Simulation summary

* clean TiN(100), MoOF4 adsorbed on a full inhibitor layer of aniline (bound by aniline → C6H6N* + ½ H2; 4.5 per nm²), in-plane cell area 1.78 nm²: transition-state theory on rev-vdW-DF2//r²SCAN+rVV10 (remark: not checked against measurements; the adsorbed precursor is ionized, so this holds only at about one per cell; with estimated vibrations) Arrhenius E_des for intact molecular desorption at 400 °C 0.57 eV, common logarithm of k_des in s⁻¹ for the molecularly adsorbed species leaving intact at 250 °C 10.4, common logarithm of k_des in s⁻¹ for the molecularly adsorbed species leaving intact at 400 °C 11.6, common logarithm of k_des in s⁻¹ for the molecularly adsorbed species leaving intact at 550 °C 12.4
* CuCl2(001) slab, reaction Cu* + Cl* + Hacac(g) → Cu(acac)* + HCl(g) at a top Cu atom (originally bonded to 4 Cl), 1.67 nm² slab cell: rev-vdW-DF2//r²SCAN+rVV10 (remark: not checked against measurements; a lower magnetic state may exist; its electronic state is in doubt) reaction energy of the ligand's uptake 1.08 eV
* gaseous CoMe2, name: dimethylcobalt: ωB97M-V//ωB97X-D3(BJ) (remark: spin-contaminated; not a one-electron transition, so may not be a spectrum's first strong band) E(cation//cation) − E(cation//neutral) -1.09 eV
* Si(001) surface covered with SiO2, Si dangling bond (backed by three Si, a model of the Pb1 centre) with added S near the interface, at a depth of 0.7 Å in the Si from interface 2: DFT-HSE06 (remark: one site in one model; the passivant also bonds to other atoms; this method missed its lab check) isotropic 33S hyperfine parameter at the most spin-polarized atom in charge state 0 6.5 MHz
* α-aluminum(III) oxide [R-3c], chlorine-for-oxygen substitution complexed with a chlorine-for-oxygen substitution, charge +2, atom: Al with 4 O at 1.79 to 1.94 Å and 2 Cl at 2.27 to 2.29 Å, 2.3 Å from the defect: DFT-r2SCAN ground-state Bader charge of Al 2.49 e, Al Bader charge variation ΔQ with respect to the perfect lattice -0.02 e
* gaseous SeOCl2, name: dichlorooxoselenium: binary-encounter-Bethe (BEB) theory on Hartree-Fock orbitals with an ωB97M-V threshold (remark: not checked against measurements) peak total electron-impact ionisation cross-section 10.3 Å², electron kinetic energy at the ionisation cross-section peak (E_peak) 78 eV
* slab model of the orthorhombic Pca21 ZrO2 (111) surface (free-standing, 5 cation layers), polar axis: c, positive face: 1 × (O → N) per cell, negative face: 1 × (O → F) per cell, cell area: 46 Å²: one-shot HSE06 on r²SCAN+rVV10 orbitals and geometries (remark: this method missed its lab check; the k-mesh can miss a band edge) E_vac − E_VBM(bulk) at the positive polar surface 7.59 eV, depth of the bulk valence band maximum below the vacuum level of the negative polar face 7.90 eV
* hydroxylated m-HfO2(-111) with terminal and bridging OH coverages of 2.3 and 2.3 nm⁻², C atom (in C12H30HfN3; bonded to 3 H and C; one of 6 alike) of the adsorbed product of the step O-H* + Hf(NEt2)4 → O-Hf(NEt2)3* + HNEt2, coverage = 0.76/nm2: PBEsol ΔSCF on r²SCAN+rVV10 geometries (remark: not checked against measurements; the product may have lower forms) core-level C 1s binding-energy shift (relative to C bonded to 3 H and C in gaseous Hf(NEt2)4) -0.35 eV
* the reaction Co(PF3)3* → Co(PF3)2* + PF3* on Al/Co-terminated CoAl(110): harmonic transition-state theory on optB88-vdW//rev-vdW-DF2 (remark: the same calculation in rev-vdW-DF2 missed its lab check on barriers; the program warned about an electronic state; the barrier may be far too high, as the path may not begin at the reactant's lowest pose; only an estimate, as no saddle converged) base-10 logarithm of the forward reaction rate constant in s⁻¹ at 200 °C 8.6, base-10 logarithm of the forward reaction rate constant in s⁻¹ at 300 °C 9.3, base-10 logarithm of the forward reaction rate constant in s⁻¹ at 400 °C 9.8, log10 of the reverse rate coefficient in s⁻¹ per surface site at 300 °C, for unit coverages of the reacting species 3.7
* gas-phase dissociation RuCpEt(CO) → RuEt(CO) + Cp: ωB97M-V//ωB97X-D3(BJ) (remark: not checked against measurements) BDE at 0 K 4.10 eV
* the gas-phase dissociative electron attachment e⁻ + NiHF → NiH⁻ + F: r²SCAN-D4//ωB97X-D3(BJ) (remark: not checked against measurements; a ground state's spin is unsure) reaction threshold energy from thermochemistry at 0 K 3.94 eV
* nickel disilicide [Fm-3m], random distribution of Ni on the Si sublattice, 12.1 defects per 100 lattice sites, i.e. 18% of the Si sublattice: DFT-PBEsol minimum interatomic distance r_min for Ni-Ni pairs 2.28 Å, d_min(Ni–Si) 2.19 Å, minimum interatomic distance r_min for Si-Si pairs 2.54 Å
* bare Mo(110) slab, 1,2,4-triazole adsorbed, in-plane cell area 1.12 nm²: r²SCAN+rVV10 dipole moment change per cell upon adsorption (positive end outward = positive) 0.36 e Å, ΔΦ_ads -0.61 eV, ZPE correction to the adsorption energy -0.05 eV, adsorption entropy from harmonic vibrational frequencies at 250 °C and 1 bar -197 J/(mol K)
* Rh(111) (clean surface), surface Rh atom (bonded to 9 Rh, and to N of the adsorbate; 0.2 Å above the adsorbate-free surface's top heavy atom) beside intact adsorbed SiMe3(NMe2), coverage = 1.01/nm2: r²SCAN ΔSCF on r²SCAN+rVV10 geometries (remark: its lab check passed, but had no case like this) Rh 3d5/2 core-level binding energy (CLBE, Fermi-level reference, aligned to one measured peak) 307.03 eV, rhodium 3d5/2 core-electron binding energy shift (ΔCEBE) from the same level in the substrate -0.19 eV, initial-state component of the Rh 3d5/2 binding energy shift with respect to the substrate line -0.32 eV, relaxation contribution to the Rh 3d5/2 chemical shift with respect to the substrate peak 0.13 eV
* single Pd atom on suspended single-layer 1H-WSe2 with one V_Se in the top face, binding site reached from above, in-plane periodic sheet, 80 atoms per cell excluding the adatom: HSE06+rVV10 on r²SCAN+rVV10 geometries energy of the highest occupied state referenced to the atom-side vacuum level -5.48 eV, LUMO energy relative to the vacuum level on the atom's side -3.64 eV
* amorphous InGaZnO4, O atom (bonded to 2 Ga and 1 Zn; 3.87 Å from the defect) at interstitial H (charge +1; as a hydroxyl; nearest metals Zn at 2.4 Å, In at 2.7 Å, In at 2.9 Å, Zn at 2.9 Å and In at 2.9 Å): HSE06 on r²SCAN geometries (remark: such values missed their lab check; a learned potential made the glass; includes a lasting rearrangement of the glass) C_Q(¹⁷O) 4.45 MHz